Computed values

Calculations on GaLaSeS [Pm] with PBEsol yield a CBM effective mass of 0.46 m_e.